DFT results

Sn2Ge2S7Se in P3m1, at 8 GPa by PBE+D3(BJ) → change in volume -13.64 %
α-gallium sesquioxide in R-3c, at 1.5 GPa by DFT-PBE → change in volume -0.739 %
WLa2S6 in R-3, at 1.5 GPa by DFT-PBE → change in volume -2.653 %
TiZrN2 in P4/mmm, at 6 GPa by DFT-PBEsol → change in volume -2.058 %
layered perovskite Ti3Ag2La2O10, at 7.5 GPa by DFT (LDA) → change in volume -4.271 %
CoCdO3 in P4/mmm, at 8 GPa by DFT-PBEsol → change in volume -4.132 %
TiZrCa2O6 in P4/mmm, at 9 GPa by DFT-PBE → change in volume -4.889 %
ZrSnS4 in P-4m2, at 2 GPa by DFT-PBEsol → change in volume -2.430 %
Al12MoWTi2 in I4/mmm, at 3 GPa by DFT-PBEsol → change in volume -2.170 %
GeSi4C5 in R3m, at 1.5 GPa by rev-vdW-DF2 → change in volume -1.087 %
MoPI in P-6m2, at 6 GPa by PBE+D3(BJ) → change in volume -6.966 %
WReS4 in P-6m2, at 3 GPa by rev-vdW-DF2 → change in volume -5.587 %
TiCs2Cl3Br3 in R3m, at 1.5 GPa by DFT-PBEsol → change in volume -9.159 %
gray selenium (Se), at 1.5 GPa by PBE+D3(BJ) → change in volume -5.160 %
Ni6PtMn in P4/mmm, at 10 GPa by DFT-PBE → change in volume -4.796 %
Al2ScInN4 in P3m1, at 9 GPa by DFT-PBE → change in volume -5.104 %
PbCdAs2 in P-4m2, at 4 GPa by DFT-PBE → change in volume -7.588 %
GeSiO4 in P321, at 9 GPa by DFT-r2SCAN → change in volume -14.07 %
Cu2MgSiO4 in P-3m1, at 6 GPa by DFT-PBE → change in volume -4.334 %
Te2MoO9 in P4/mmm, at 2.5 GPa by DFT-PBE → change in volume -1.435 %
SnSrBr4 in P4/nmm, at 3 GPa by r2SCAN+rVV10 → change in volume -9.946 %
MoZrHf2N4 in P4mm, at 6 GPa by DFT-r2SCAN → change in volume -2.161 %
Li2NaRbCl6 in Pmm2, at 3 GPa by DFT-PBEsol → change in volume -11.56 %
AgCuNiSn in R3m, at 5 GPa by DFT-r2SCAN → change in volume -3.791 %
SnFe4Ti2C in P4/mmm, at 2.5 GPa by DFT (LDA) → change in volume -0.983 %
BaZrAu4Al4 in P4mm, at 2 GPa by DFT-PBE → change in volume -2.237 %
ZnCdSe2 in P3m1, at 6 GPa by DFT-PBEsol → change in volume -8.409 %
Zr2HfSiO8 in I-4, at 5 GPa by DFT-PBE → change in volume -2.249 %
PbHg3SeTe3 in P4/mmm, at 6 GPa by DFT-PBEsol → change in volume -8.418 %
Nb2Si3C5 in R3m, at 4 GPa by DFT-PBEsol → change in volume -1.863 %
Sn2W2S3Se5 in P3m1, at 4 GPa by PBE+D3(BJ) → change in volume -6.743 %
ZnSnO2 in P4mm, at 2 GPa by PBE+D3(BJ) → change in volume -7.102 %